Calculated properties

pristine W(110) compared with an amorphous Si3N4 surface carrying 4.3 NH2 and 4.3 NH groups per nm², initial uptake of Mo(C6H6)2 with no inhibitor, at 10 Pa precursor by transition-state theory on optB88-vdW//r²SCAN+rVV10 (no better than guessing on published processes) (remark: r2SCAN+rVV10 missed its lab check on sticking probabilities; first steps on ideal surfaces, not a film's selectivity; one patch of a glass that a learned potential made; the limits are for a further step that takes 1 s or no time; the slab has a lower form; this approach missed its lab check on selectivity; uptake on Si3N4 may be too low; uptake on W(110) may be too high) => lower bound on the uptake rate on W(110) relative to that on Si3N4 at 150 °C, as log10 15.0, lower bound on the uptake rate on W(110) relative to that on Si3N4 at 250 °C, as log10 13.1, lower bound on the uptake rate on W(110) relative to that on Si3N4 at 350 °C, as log10 11.8, upper limit of the log10 uptake-rate ratio W(110)/Si3N4 at 150 °C 17.5, upper limit of the log10 uptake-rate ratio W(110)/Si3N4 at 250 °C 15.0, upper limit of the log10 uptake-rate ratio W(110)/Si3N4 at 350 °C 13.3